DFT results

| Formula | Case | Method | Shortest Ru–Cu interatomic distance involving the solute [angstrom] | Bader charge of the Ru solute [e] | Atomic magnetic moment of the Ru solute, Hirshfeld partitioning [Bohr magnetons] | Ru solute Voronoi volume [Å3] |
|---|---|---|---|---|---|---|
| Ru dopant in an asymmetrical Σ9 [1-10] (111)/(-1-15) tilt grain boundary of FCC Cu | energetically preferred site, 1.00 nm² of boundary area per solute atom | DFT-r2SCAN | 2.54 | -0.23 | 0.00 | 12.8 |